Computed values

La2Pt3Zn4In (space group P-4m2), neutral In-on-La antisite, 30-atom cell; r2SCAN; mean density of states in a window of roughly ±0.4 eV centred on EF 0.478 states/eV per atom
Cs2AgBiI4Br2 (space group I4/mmm); r2SCAN; formation energy from the elements -1.24 eV per atom
NbPd2, (010)-oriented film, about 10 Å thick, with Ag for the outermost Pd; PBEsol; electron work function 4.37 eV
Mo7W2Ir3Pt3Al9 (space group P1); r²SCAN+SOC (remark: doubtful: it includes the strain energy of another functional's geometry); formation energy from the elements -0.24 eV per atom
ScHf3Pt2, (110)-oriented film, about 8 Å thick (on the ordered crystal's own axes), with Y for the outermost Sc; HSE06; theoretical VBM–CBM gap 0.00 eV
In3Ga2PAs4 (space group Cm); optPBE-vdW; theoretical VBM–CBM gap 0.00 eV
In4GeS3(100) slab (space group Pmmn), 8.3 Å film; r2SCAN; electron work function 4.03 eV
Ni6BSi2 (space group P31m), neutral boron on the nickel site (12-fold site), 27-atom cell; optB88-vdW; mean density of states in a window of roughly ±0.4 eV centred on EF 0.320 states/eV per atom
C11b Cr2Al (space group I4/mmm), Lu substituting for Cr, 1 in 18; PBEsol; mean density of states in a window of roughly ±0.4 eV centred on EF 0.793 states/eV per atom
HfTiNi2Si2 (space group Pmn21); PBEsol; cell volume per atom 13.5 Å3/atom
SrLa3Ti4O12 (space group Pmm2), fluorine-on-oxygen substitution (site 2 of 6), 1 in 24; PBEsol+DMFT; largest paramagnetic-state d-shell local moment at long times 0.517 μB; largest instantaneous d-electron local moment 1.354 μB
CaCu2Al (space group P63/mmc), neutral copper on the aluminum site, 32-atom cell; r2SCAN; mean density of states in a window of roughly ±0.4 eV centred on EF 0.424 states/eV per atom
FeBi2F8(010) slab (space group C2/m), 3.7 Å film; HSE06; surface energy 0.30 J/m2
AgIn2SbTe2 (space group Cmc21), (010) surface, 11.8 Å film; HSE06; EA 3.88 eV
ordered In0.8Ga0.2N(100) slab (space group Imm2), 3.4 Å film; r²SCAN+SOC; EA 4.02 eV
Zr5Cu2Al(100) slab (space group I4/mmm), 4.3 Å film; PBEsol; theoretical VBM–CBM gap 0.00 eV
Ba2PtAl(11-20) slab (space group R3m), 4.4 Å film; PBEsol; electron work function 2.52 eV
YIrBi(10-10) slab (space group P-62m), 19.7 Å film; MS0; theoretical VBM–CBM gap 0.00 eV
Ir2Co5(11-20) slab (space group R-3m), 6.5 Å film; r2SCAN; theoretical VBM–CBM gap 0.00 eV
NiBi (space group Cmcm), aluminum-on-nickel substitution, 1 in 12; r2SCAN; a-axis length 3.804 Å; lattice parameter b 9.943 Å; c 4.066 Å; average of the 9 shortest interatomic distances from the doping site 2.834 Å; volumetric strain based on volume per atom 2.942 %
NaBi2NbO6 (space group P21/c), (010) surface, 9.1 Å film; HSE06; EA 2.92 eV
Sr2MnGe2O7 melilite, nitrogen-on-oxygen substitution (site 2 of 3), 1 in 28; PBEsol; total spin moment per cell 19 μB; maximum atom-resolved spin moment 4.011 μB
CsAuTe, (001)-oriented film, about 14 Å thick, with K for the outermost Cs; PBEsol; theoretical min. direct gap 1.056 eV
Au4Zn (space group R-3m), (10-11) surface, 5.0 Å film; r2SCAN; electron work function 4.80 eV